Computed values

We ran PBEsol on HSE06 geometries on the Si–Li complex (Si_{Ga}–Li_{Zn}) in monoclinic indium gallium zinc oxide (P2/m) (Ga and Zn ordered in rows, charge +1, spin 1/2, about C1 symmetry, nucleus: In with 6 O at 2.15 to 2.25 Å, 3.11 Å from the atom with the most spin) and found that its indium-115 quadrupole coupling constant eQV_zz/h is 196 MHz and its spin-up minus spin-down electron count in the atom's Voronoi cell is -0.002 electrons.

We ran DD-PBE0 on HSE06 geometries on the O–Si complex (Oᵢ–Si_{In}) in bixbyite indium sesquioxide (charge 0, spin 1/2, on the In site with 6 O at a mean 2.19 Å, about C1 symmetry, nucleus: In with 6 O at 2.07 to 2.28 Å, 2.07 Å from the atom with the most spin) (remark: this charge is never the stable one) and found that its indium-115 quadrupole coupling constant eQV_zz/h is 160 MHz and its spin-up minus spin-down electron count in the atom's Voronoi cell is -0.005 electrons.